DFT results

1. regular Si-Si bond with added 2 F near the interface of SiO2 on relaxed Si0.25Ge0.75(001), 0.7 angstroms inside the Si0.25Ge0.75 from interface 2: DFT-r2SCAN (remark: one site in one model; not checked against measurements) passivation energy referenced to molecular F2 (negative = exothermic, E_F at mid-gap of Si0.25Ge0.75) -8.00 eV, passivation reaction energy (negative if exothermic) from 2 HF, releasing H2 (Fermi level at mid-gap of Si0.25Ge0.75) -2.36 eV
2. N-vacancy center plus extra F in the near-interface region of the Si3N4/Si(001) structure, 2.1 Å deep in a-Si3N4, measured from interface 1: HISS (remark: one site in one model; a lower state of another sort isn't counted; includes a wider rearrangement of the stack; the defect moves or rebonds away from this site; not checked against measurements) energy change on passivation, with atoms exchanged with F2 molecules and the Fermi level at the centre of the silicon band gap (negative if energy is released) -7.36 eV, passivation energy with HF, releasing 1/2 H2 (negative if exothermic, Fermi level at Si midgap) -4.32 eV
3. O-vacancy center plus extra F in the near-interface region of the HfSiO4/Si(001) structure, 0.4 Å into amorphous HfSiO4 from interface 1, the upper Si(001) face against HfSiO4: DFT-r2SCAN (remark: one site in one model; not checked against measurements) energy change on passivation, with atoms exchanged with F2 molecules and the Fermi level at the centre of the silicon band gap (negative if energy is released) -4.56 eV, passivation energy with HF, releasing 1/2 H2 (negative if exothermic, Fermi level at Si midgap) -1.75 eV
4. O vacancy with added F near the interface of amorphous Al2O3 on monolayer WSe2, 1.7 Å deep in a-Al2O3, measured from interface 1: HSE06+D3(BJ) (remark: one site in one model; not checked against measurements) passivation reaction energy (negative if exothermic) exchanging atoms with F2 molecules at a Fermi level at mid-gap of monolayer WSe2 -5.22 eV, passivation reaction energy (negative if exothermic) from HF, releasing 1/2 H2 (Fermi level at mid-gap of monolayer WSe2) -2.32 eV
5. O vacancy with added F near the amorphous La2O3/amorphous SiO2 interface, 0.5 Å deep in a-La2O3, measured from interface 1: HISS (remark: one site in one model; not checked against measurements) passivation energy with respect to molecular F2 for E_F at midgap of amorphous La2O3 (exothermic < 0) -6.27 eV, reaction energy for passivating the defect with HF and liberating 1/2 H2, Fermi level at the middle of the amorphous La2O3 band gap (exothermic negative) -3.23 eV
6. interfacial As dangling bond backed by three Ga, with F added, in HfO2/GaAs(110), d = 0.9 Å into GaAs, measured from interface 1 (HfO2 on the upper (110) face of GaAs): DFT-r2SCAN (remark: one site in one model; the site was built around H, so may be tight; a lower structure may be missing; the passivant doesn't stay bonded at the defect; the defect moves or rebonds away from this site; not checked against measurements) passivation energy referenced to molecular F2 (negative = exothermic, E_F at mid-gap of GaAs) -4.23 eV, defect passivation reaction energy from HF evolving 1/2 H2, exothermic negative, E_F at midgap of GaAs -1.42 eV
7. O vacancy with added 2 F near the interface of amorphous HfO2 on amorphous SiO2 (model 2), 0.3 Å deep in a-HfO2, measured from interface 1: DFT-HSE06 (remark: one site in one model; a lower structure may be missing; not checked against measurements) passivation energy with respect to molecular F2 for E_F at midgap of amorphous HfO2 (exothermic < 0) -7.93 eV, reaction energy of defect + 2 HF → passivated defect + H2 (negative if exothermic), Fermi level at mid-gap of amorphous HfO2 -2.12 eV
8. O vacancy with added 2 F near the interface of SiO2 on relaxed Si0.5Ge0.5(001), 0.0 Å deep in a-SiO2, measured from interface 1: HISS (remark: one site in one model; not checked against measurements) passivation energy referenced to molecular F2 (negative = exothermic, E_F at mid-gap of Si0.5Ge0.5) -8.55 eV, passivation reaction energy (negative if exothermic) from 2 HF, releasing H2 (Fermi level at mid-gap of Si0.5Ge0.5) -2.47 eV
9. O vacancy decorated with 2 F atoms in the interfacial region of HfO2 on Ge(001), 0.4 Å into amorphous HfO2 from interface 1, the upper Ge(001) face against HfO2: HISS (remark: one site in one model; includes a wider rearrangement of the stack; not checked against measurements) energy change on passivation, with atoms exchanged with F2 molecules and the Fermi level at the centre of the germanium band gap (negative if energy is released) -8.94 eV, passivation reaction energy (negative if exothermic) from 2 HF, releasing H2 (Fermi level at mid-gap of Ge) -2.86 eV